{"formula": "orthorhombic TlRbGeCl5Br", "sg": "Imm2, no. 44", "xc": "rSCAN", "remark": "doubtful: it includes the strain energy of another functional's geometry", "formation energy [eV per atom]": -1.3}
{"formula": "tetragonal ordered Sr0.5Ca0.5Te", "sg": "P4/mmm, no. 123", "xc": "r2SCAN-L", "volume [Å³ per atom]": 35}
{"formula": "Al4N3P", "sg": "P3m1", "xc": "PET-OMat-S (machine-learned potential)", "shear modulus (Hill average) [GPa]": 79.71, "Young's modulus (Hill average) [GPa]": 201.5, "elastic constant C11 [GPa]": 239.4, "elastic constant C12 [GPa]": 77.36, "elastic constant C13 [GPa]": 91.43, "elastic constant C33 [GPa]": 288.2}
{"formula": "hexagonal BeKP", "sg": "P-6m2, no. 187", "xc": "HSEsol", "remark": "doubtful", "hole mass (harmonic mean over directions) [m_e]": 0.432}
{"formula": "InAl4P5", "sg": "R3m", "xc": "PBEsol", "theoretical band gap [eV]": 1.0}
{"formula": "zinc-blende BP", "sg": "F-43m", "case": "-2% uniaxial strain along [110]", "xc": "r2SCAN+D3(BJ)-ATM", "lowest optical phonon at the zone centre (negative if imaginary) [cm⁻¹]": 828.0, "mean electronic relative permittivity": 8.742, "long-wavelength refractive index (mean over directions)": 2.957, "experimental value": "unstrained BP (F-43m): electronic permittivity 7.8 (300 K), refractive index 3"}
{"formula": "tetragonal ordered MgSe0.5Te0.5", "sg": "P4/mmm, no. 123", "xc": "MS2", "formation energy [eV per atom]": -1.1}
{"formula": "tetragonal MoHf3N4", "sg": "I4/mmm, no. 139", "xc": "PBEsol", "density of states within about 0.2 eV of the Fermi level [states/eV per atom]": 0.515, "shear modulus (Hill average) [GPa]": 136.3, "Young's modulus (Hill average) [GPa]": 354.5, "elastic constant C11 [GPa]": 609.4, "elastic constant C12 [GPa]": 148.3, "elastic constant C13 [GPa]": 116.0}
{"formula": "hexagonal Cu2SrSi", "sg": "P63/mmc, no. 194", "xc": "PET-MAD-S 1.6 (machine-learned potential)", "formation energy [eV per atom]": -0.3}
{"formula": "trigonal TlSrLiCl6", "sg": "P312, no. 149", "xc": "r2SCAN+D4", "theoretical band gap [eV]": 2.3}
{"formula": "LiSrP", "sg": "P-6m2", "case": "+2.4% biaxial strain in the (11-20) plane", "xc": "LDA", "remark": "without LO-TO splitting", "highest zone-center phonon frequency [cm⁻¹]": 443}
{"formula": "rhombohedral TiZnLu2O6", "sg": "R-3, no. 148", "xc": "r2SCAN", "lowest optical phonon at the zone centre (negative if imaginary) [cm⁻¹]": 108.2, "mean electronic relative permittivity": 4.785, "long-wavelength refractive index (mean over directions)": 2.187, "birefringence (extraordinary less ordinary index)": 0.022}